DFT results

At the r²SCAN level, Ag2CuSn (Pm) (remark: doubtful: it includes the strain energy of another functional's geometry) shows a formation energy of 0.08 eV/atom.

At the GGA-PBE level, tetragonal Zn2NiPd (P4/mmm) shows a lowest optical phonon at the zone centre (negative if imaginary) of 139.2 cm⁻¹.